Computed values

1. monoclinic Cu2NiSr8 (C2/m, No. 12): r2SCAN+rVV10 states at the Fermi level 0.60 per eV per atom
2. CaZrPt2 (P4/mmm): r²SCAN states at the Fermi level 0.57 per eV per atom
3. Ca8B3N8 (C2/m): r²SCAN states at the Fermi level 0.073 per eV per atom
4. orthorhombic AlGa4Mg3 (Pmma, No. 51): r²SCAN states at the Fermi level 0.37 per eV per atom
5. rhombohedral WNb3Te7Se (R3m, No. 160): r2SCAN+rVV10 states at the Fermi level 0.31 per eV per atom
6. orthorhombic GaY4Se3 (Cmmm, No. 65): r²SCAN states at the Fermi level 0.36 per eV per atom
7. orthorhombic Ni5Mg2Si4 (Fmmm, No. 69): r²SCAN states at the Fermi level 0.39 per eV per atom
8. hexagonal PtNiLa2P2 (P-6m2, No. 187): r²SCAN states at the Fermi level 0.33 per eV per atom
9. monoclinic Ti5InTe8 (C2/m, No. 12): r2SCAN+rVV10 states at the Fermi level 0.37 per eV per atom
10. triclinic Cr5O9 (P-1, No. 2): r2SCAN+U states at the Fermi level 0.25 per eV per atom
11. tetragonal Sn3PdMg4 (P4/mmm, No. 123): r²SCAN states at the Fermi level 0.32 per eV per atom
12. orthorhombic Ga2IrSr (Cmcm, No. 63): r²SCAN states at the Fermi level 0.48 per eV per atom
13. monoclinic Sn4Co2Y3 (C2/m, No. 12): r²SCAN states at the Fermi level 0.46 per eV per atom
14. hexagonal Sn3PdNi2La3 (P-62m, No. 189): r²SCAN states at the Fermi level 0.30 per eV per atom
15. tetragonal PtRu4Y5 (P4/mmm, No. 123): r²SCAN states at the Fermi level 0.49 per eV per atom
16. orthorhombic Rh4Mn3Mg (Pmmm, No. 47): r²SCAN states at the Fermi level 0.73 per eV per atom
17. YZr3Zn4 (R-3m): r²SCAN states at the Fermi level 0.63 per eV per atom
18. tetragonal In2Zn2Ba (I4/mmm, No. 139): r²SCAN states at the Fermi level 0.43 per eV per atom
19. NbCoIr2 (Amm2): r²SCAN states at the Fermi level 0.41 per eV per atom
20. LaCu2SiP (I4mm): r²SCAN states at the Fermi level 0.20 per eV per atom
21. tetragonal RhZr3 (P4/mmm, No. 123): r²SCAN states at the Fermi level 0.96 per eV per atom
22. orthorhombic TlCd2Ca3 (Cmmm, No. 65): r²SCAN states at the Fermi level 0.53 per eV per atom
23. monoclinic V5LiCl12 (C2/m, No. 12): r2SCAN+U+rVV10 states at the Fermi level 0.36 per eV per atom
24. tetragonal Zn2BaSi2 (I4/mmm, No. 139): r²SCAN states at the Fermi level 0.16 per eV per atom
25. Ba4CuAu3 (Pmm2): r²SCAN states at the Fermi level 0.73 per eV per atom
26. CsRb2AuO (P4/mmm): r2SCAN+rVV10 states at the Fermi level 0.14 per eV per atom
27. monoclinic ordered Pd3In1.5Ga0.5 (P21/m, No. 11): r²SCAN states at the Fermi level 0.36 per eV per atom
28. La3PtIn11 (P4/mmm): r²SCAN states at the Fermi level 0.43 per eV per atom
29. tetragonal Nb4Ta3 (I4/mmm, No. 139): r²SCAN states at the Fermi level 1.30 per eV per atom
30. orthorhombic AgIr2Ca6 (Immm, No. 71): r²SCAN states at the Fermi level 0.52 per eV per atom
31. monoclinic CoSr2Ge2 (C2/m, No. 12): r²SCAN states at the Fermi level 0.31 per eV per atom
32. monoclinic Y4SiAsSe2 (P2/m, No. 10): r²SCAN states at the Fermi level 0.22 per eV per atom